DFT results

Calculations on Cu substituting for one Ti atom at a depth of 4.5 Å in Ti(0001) with BEEF-vdW on rescaled rev-vdW-DF2 geometries (remark: the same calculation in rev-vdW-DF2 missed its lab check on pure metals; magnetic, but relaxed without spin) yield a substitutional energy of Cu at the Ti site (μ_Cu and μ_Ti from the pure solids) of 0.09 eV.